Simulation summary

RPBE on rescaled r2SCAN geometries (VASP) predicts that Se on Al's site at the intrinsic stacking fault on (111) in Al in Fm-3m (remark: not checked against measurements; a lower structure may be missing) has a segregation energy (on the site nearest the fault plane, negative if bound) of -0.133 eV.

r2SCAN+rVV10 on r2SCAN geometries gives one impact of a neutral 25 eV Ar atom on bare Si0.5Ge0.5(100), with buckled dimers (p(2×2)) (incident along the normal, aimed at a point 0.1 Å from the middle of the widest gap between the top atoms, on a line that passes 0.51 Å from Ge 2.9 Å below the top and 1.52 Å from Ge 4.3 Å below the top, slab at 0 K, at the moment of the greatest force on the projectile) (remark: not checked against measurements; one trajectory, not a mean) a potential energy (relative to the slab at rest and the projectile far away) of 15.34 eV.